Computed values

- H-passivated Si(111) (one H per top-layer Si), recoil ejection of SiH from the surface, kick 25° from the outward normal at a random open azimuth to the group SiH as a whole, which has 3 Si-Si bonds to the surface and whose Si lies 1.50 Å below the highest atom, 1.15 nm² cell at 0 K, one trajectory after a recoil of 10.03 eV: r2SCAN molecular dynamics force on the SiH group directed back towards the surface at 93.36 fs 0.47 eV/Å, force on the SiH group directed back towards the surface at 119.26 fs 0.38 eV/Å, force on the SiH group directed back towards the surface at 149.94 fs 0.19 eV/Å
- hydrogen-terminated Si0.5Ge0.5 (100) in the 2×1 reconstruction with singly capped dimer atoms, recoil ejection of SiH from the surface, kick along the outward normal to the group SiH as a whole, which has 3 Si-Ge bonds to the surface and whose Si lies 1.47 Å below the highest atom, 1.22 nm² cell at 0 K, one trajectory after a recoil of 8.318 eV: r2SCAN molecular dynamics force on the SiH group directed back towards the surface at 7.36 fs 3.42 eV/Å, force on the SiH group directed back towards the surface at 15.29 fs 4.48 eV/Å, force on the SiH group directed back towards the surface at 24.3 fs 2.97 eV/Å, force on the SiH group directed back towards the surface at 35.74 fs 1.58 eV/Å, force on the SiH group directed back towards the surface at 50.16 fs 1.16 eV/Å, force on the SiH group directed back towards the surface at 68.51 fs 0.37 eV/Å